{"compound": "CClGdN2", "space_group": "P2_1/m", "method": "r²SCAN+U, at the ground state's structure", "estimated depth of Ce³⁺'s 5d level below the conduction band [eV]": 0.14}
{"compound": "HoIn", "space_group": "Pm-3m", "system": "(111) slab", "method": "PBEsol", "surface energy [J/m²]": 1.2}
{"compound": "ScMgAl2", "space_group": "P4/mmm", "method": "BEEF-vdW", "magnetic moment [μB per atom]": 0.0}
{"compound": "B2 cobalt aluminide", "space_group": "Pm-3m", "system": "(110) slab", "method": "BEEF-vdW, on RPBE's structures", "adsorption energy of H by BEEF-vdW [eV]": -0.53, "adsorption energy of CO by BEEF-vdW [eV]": -1.97, "adsorption energy of H less that of CO by BEEF-vdW [eV]": 1.44}